inverse Heusler Mn2CoSi / r2SCAN meta-GGA (remark: doubtful) / average DOS within approximately ±0.4 eV of the Fermi level: 0.483 states/eV per atom / spin polarisation of the electronic states near the Fermi level: 90.86 % / maximum atom-resolved spin moment: 3.188 Bohr magnetons